DFT results

With rev-vdW-DF2, we obtain for Mo(N(CH3)2)4 adsorbed on Mo(321) precovered with 10.8 NH per nm² (1.67 nm² surface supercell) a longest Mo–N bond in the adsorbed species of 1.95 Å and a C-N bond length of the adsorbed species of 1.46 Å.